| Formula | Space group | System | Method | Remark | Result |
|---|---|---|---|---|---|
| Hf2Se3S | - | atomically thin sheet, uniaxial strain of +1.6% parallel to the shortest primitive vector, no Poisson relaxation | DFT-PBEsol | - | mean distance to the closest neighbouring atom 2.594 Å; thickness between the outermost atoms 3.163 Å; shortest bond length from Se to its first coordination sphere 2.654 Å; longest Se bond length in the first coordination shell 2.680 Å |
| CuAg2Co3 | P3m1, no. 156 | (0001) in-plane biaxial strain of +1.6%, no out-of-plane cell relaxation | DFT-PBE | - | mean distance to the closest neighbouring atom 2.582 Å; shortest bond length from Ag to its first coordination sphere 2.715 Å; longest Ag bond length in the first coordination shell 2.821 Å |
| ditantalum boride | I4/mcm, no. 140 | using the Mo2B cell parameters | DFT-r2SCAN | - | mean distance to the closest neighbouring atom 2.382 Å; mean Ta-site bond distance (CN = 15) 2.754 Å |
| Al2GaIn4P7 | R3m, no. 160 | ε = +3% along [11-20], all other strain components zero | DFT-PBE | - | mean distance to the closest neighbouring atom 2.469 Å; shortest bond length from P to its first coordination sphere 2.380 Å; longest P bond length in the first coordination shell 2.600 Å |
| NiLa2O4 | Fmmm, no. 69 | shear strain of +4.5% between the [001] and [110] directions | DFT-r2SCAN | - | mean distance to the closest neighbouring atom 2.129 Å; shortest bond length from La to its first coordination sphere 2.335 Å |
| FeGaBa2O4F2 | I4/mmm, no. 139 | - | DFT (LDA) | doubtful | mean distance to the closest neighbouring atom 2.119 Å; lattice parameter c 8.284 Å |
| ZrSiCSn | P3m1, no. 156 | using the PbSiCSn cell parameters | rev-vdW-DF2 | - | mean distance to the closest neighbouring atom 2.411 Å; mean radius of the first coordination shell around the zirconium site 3.184 Å |
| HfAl2BaO6 | P4/mmm, no. 123 | using the BaFe2HfO6 cell parameters | DFT-PBE | - | mean distance to the closest neighbouring atom 2.033 Å; mean Al-site bond distance (CN = 6) 1.917 Å |
| YNbO4 | P21 | -2.4% biaxial strain in the (100) plane, other dimensions held | DFT-PBEsol | - | mean distance to the closest neighbouring atom 2.020 Å; shortest bond length from Nb to its first coordination sphere 1.968 Å; longest Nb bond length in the first coordination shell 2.124 Å |
| HfNI | - | sheet, +2% biaxial strain in its plane | DFT-PBEsol | - | mean distance to the closest neighbouring atom 2.425 Å; thickness between the outermost atoms 6.802 Å; shortest bond length from I to its first coordination sphere 3.054 Å; longest I bond length in the first coordination shell 3.745 Å |
| tetranickel nitride | P-43m, no. 215 | (001) in-plane biaxial strain of +2%, no out-of-plane cell relaxation | DFT-PBEsol | - | mean distance to the closest neighbouring atom 1.749 Å; shortest bond length from N to its first coordination sphere 1.749 Å; longest N bond length in the first coordination shell 1.749 Å |
| WFe | Cmmm | -3.6% biaxial strain in the (001) plane, other dimensions held | DFT-PBEsol | - | mean distance to the closest neighbouring atom 2.520 Å; shortest bond length from W to its first coordination sphere 2.520 Å; longest W bond length in the first coordination shell 3.016 Å |